Within HISS, an Au4In2SnSb(100) slab in I4/mmm, tetragonal (5.6 Å film) is found to have a calculated energy gap of 0.00 eV.
Within HSE06 hybrid DFT, RbAuS2 in P4/mbm, tetragonal is found to have a calculated energy gap of 2.24 eV.
Cu2RhSe4 in P2/m, monoclinic was studied in HSE06 hybrid DFT, where its calculated energy gap equals 0.00 eV.
a Rh4NiIn5(110) slab in P4/mmm, tetragonal (4.4 Å film) was studied in HSE06 hybrid DFT, where its calculated energy gap equals 0.00 eV.